First-principles data

Task: estimate the vdW-DF2 result for atomic Cl adsorbed on bare Ru(10-10) (coverage 1.09 per nm²).
Answer: shortest Cl(adsorbate)-Ru(surface) bond length 2.49 angstrom